{"compound": "a-SiO2 with a surface OH coverage of 4.1 per nm²", "system": "reaction OH* + Si(OH)(OtBu)3 → C12H27O4Si* + H2O (Si(OH)(OtBu)3 = tris(tert-butoxy)(hydroxy)silane), 1.45 nm² supercell, gas pressure 10 Pa", "method": "transition-state theory on r2SCAN+rVV10", "remark": "this method missed its lab check on sticking probabilities; one patch of a glass that a learned potential made; the slab has a lower form; with estimated vibrations", "Arrhenius activation energy Ea with the adsorbed state as initial state, T = 250 °C [eV]": 1.43, "log10(ν / s⁻¹) of the reaction out of the adsorbed state at 250 °C": 12.7, "log10[k(250 °C)/s⁻¹] for the adsorbed precursor state reacting": -1.1, "log kb (base 10, backward reaction, s⁻¹) at 250 °C": -1.4, "log10 of the reaction probability at 250 °C": -6.9}
{"compound": "a-Si3N4 with 4.3 NH2/nm² and 4.3 NH/nm²", "system": "reaction N-H* + MoO2Cl2 → N-MoO2Cl* + HCl at a full inhibitor layer of CF3COOH (bound by CF3COOH + NH2* → C2O2F3* + NH3; 3.4 per nm²), 1.16 nm² supercell, gas pressure 10 Pa", "method": "transition-state theory on r2SCAN+rVV10", "remark": "not checked against measurements; its edge-sharing tetrahedra may be unusually reactive; one patch of a glass that a learned potential made; the slab has a lower form; with estimated vibrations", "Arrhenius activation energy Ea with the adsorbed state as initial state, T = 400 °C [eV]": 1.37, "log10(ν / s⁻¹) of the reaction out of the adsorbed state at 400 °C": 13.2, "log10[k(400 °C)/s⁻¹] for the adsorbed precursor state reacting": 2.9, "log kb (base 10, backward reaction, s⁻¹) at 400 °C": 10.5, "log10 of the reaction probability at 400 °C": -8.7}